| Crystal | Space group | System | Theory | Remark | Result |
|---|---|---|---|---|---|
| wurtzite GaN | P63mc | Al on Ga's site next to Cd on Ga's site, charge 0, spin 1/2, about Cs symmetry, nucleus: Ga with 4 N at 1.94 to 1.95 Å, 3.52 Å from the atom with the most spin | r2SCAN on HSE06 geometries | - | ⁶⁹Ga quadrupole coupling constant -1.21 MHz; atomic spin population (Voronoi partitioning) -0.002 electrons |
| SiO2(101) surface in the α-cristobalite phase with a silanol number of 4.9 OH/nm² (single silanols) | - | etch step (*O)3SiF + HCl(g) + NH3(g) → (*O)2SiClF + *OH + NH3(g) (HCl breaking the Si-O back bond, with NH3 as the proton's relay), 1.63 nm² cell | HSE06-D3(BJ)//r2SCAN+rVV10 with a ωB97M-V cluster correction | not checked against measurements; the product is barely a minimum | adsorbed product complex energy with respect to the isolated reactants 0.21 eV |
| [Cu(H3SiO4)2]⁻ anion in water | - | linear, singlet, ligand bound by 2 O, protonated at O ×6; ligand, in any protonation state: silicate | B3LYP-D4/C-PCM with no outer waters | - | harmonic wavenumber of the highest-frequency mode 3822 1/cm |
| amorphous indium gallium zinc oxide with an atomic ratio of In:Ga:Zn = 1:3:2 | - | O atom (neighbours Ga at 1.86 Å (which has 5 O), Ga at 1.86 Å (5 O), Ga at 2.05 Å (6 O)), defect-free, quenched sample 5, 1 eV broadening, energy scale calibrated to ZnO's measured peak | LAK with a full core hole on r2SCAN geometries | such values missed their lab check; a learned potential made the glass | oxygen K-edge photoabsorption onset (defined by σ reaching 0.25 Mb) 531.82 eV; O K-edge XAS centroid (528–548 eV) 538.96 eV; energy position of peak 1 of 2 in the O K-edge X-ray absorption near-edge structure 533.9 eV; O K-edge absorption peak energy (2nd of 2 peaks) 540.0 eV |